First-principles data

optB88-vdW run on BaIrRhB2 (F222) finished: mean atomic volume = 17.6 A^3/atom
HSE06+D3(BJ) run on ordered GeS0.5Se1.5 (Cm) finished: mean atomic volume = 26.8 A^3/atom